First-principles data

At the DD-PBE0 on HSE06 geometries level, interstitial manganese in silicon-I (charge +1, spin 2, about C3v symmetry, nucleus: Si with 4 Si at 2.36 to 2.41 Å and 1 Mn at 2.73 Å, 2.73 Å from the atom with the most spin, mean of 3 alike) shows a Voronoi spin population of the atom of 0.035 electrons.